Calculated properties

Calculations on the gas-phase ligand exchange MoHCp(CO)3 + AlCl3 → MoCpCl(CO)3 + AlHCl2 with ωB97X-D3(BJ) yield a R_Mo–H (reacting bond in reactant 1) of 1.70 Å, a Mayer's bond order for the reacting molybdenum-hydrogen bond in the first-listed reactant of 0.72, a Hirshfeld stockholder charge of the first reactant's molybdenum atom of 0.30 e, a length of the reacting Al–Cl bond in the second reactant of 2.07 Å, a Mayer bond order (MBO) of the reactive Al–Cl bond in the second reactant of 1.27 and a Hirshfeld partial charge on the Al atom of the second reactant of 0.54 e. Calculations on the product complex of the gas-phase abstraction MoH2(EtCp)2 + OH → MoH(EtCp)2 + H2O (spin-1/2 state) with ωB97X-D3(BJ) yield a Mo–H distance (bond broken in the reaction) of 2.71 Å, a bond order (Mayer) of the Mo–H bond broken on going from reactants to products of 0.04, an O–H distance (bond formed in the reaction) of 0.98 Å and a bond order (Mayer) of the O–H bond formed on going from reactants to products of 0.96.